Simulation summary

Within DFT-LDA, Hf3V2Se8Te2 in No. 156 (+0.75% uniaxial strain along [1-100]) is found to have a density of states within about 0.4 eV of the Fermi level of 0.495 states/eV per atom, a spin polarisation near the Fermi level of 55.32 % and a largest spin moment on one atom of 1.413 μB.

Within PET-OMAD-S (machine-learned potential), C2Si3 in No. 44 is found to have a volume of 12.0 Å³/atom.